{"compound": "TaVO5", "space_group": "#14", "method": "r2SCAN meta-GGA", "rms displacement along one axis at 298 K (Ta) [Å]": 0.072, "rms displacement along one axis at 298 K (V) [Å]": 0.071, "rms displacement along one axis at 298 K (O) [Å]": 0.123}
{"compound": "Pd(BF4)F", "space_group": "#85", "method": "r2SCAN meta-GGA", "rms displacement along one axis at 298 K (Pd) [Å]": 0.095, "rms displacement along one axis at 298 K (B) [Å]": 0.116, "rms displacement along one axis at 298 K (F) [Å]": 0.144}
{"compound": "YPtIn", "space_group": "#189", "method": "r2SCAN meta-GGA", "rms displacement along one axis at 298 K (Y) [Å]": 0.087, "rms displacement along one axis at 298 K (Pt) [Å]": 0.086, "rms displacement along one axis at 298 K (In) [Å]": 0.086}
{"compound": "SrCa5Te6", "space_group": "#12", "method": "r²SCAN+rVV10", "rms displacement along one axis at 298 K (Sr) [Å]": 0.105, "rms displacement along one axis at 298 K (Ca) [Å]": 0.111, "rms displacement along one axis at 298 K (Te) [Å]": 0.102}
{"compound": "monoclinic CsSnCl3", "space_group": "#14", "method": "r²SCAN+rVV10", "rms displacement along one axis at 298 K (Cs) [Å]": 0.200, "rms displacement along one axis at 298 K (Sn) [Å]": 0.187, "rms displacement along one axis at 298 K (Cl) [Å]": 0.207}
{"compound": "BN", "space_group": "#216", "method": "r2SCAN meta-GGA", "rms displacement along one axis at 298 K (B) [Å]": 0.048, "rms displacement along one axis at 298 K (N) [Å]": 0.044}
{"compound": "hexagonal Li3P", "space_group": "P63/mmc", "method": "r2SCAN meta-GGA", "rms displacement along one axis at 298 K (Li) [Å]": 0.141, "rms displacement along one axis at 298 K (P) [Å]": 0.090}
{"compound": "YMnInSe3", "space_group": "#11", "method": "r²SCAN+rVV10", "rms displacement along one axis at 298 K (Y) [Å]": 0.111, "rms displacement along one axis at 298 K (Mn) [Å]": 0.138, "rms displacement along one axis at 298 K (In) [Å]": 0.190, "rms displacement along one axis at 298 K (Se) [Å]": 0.122}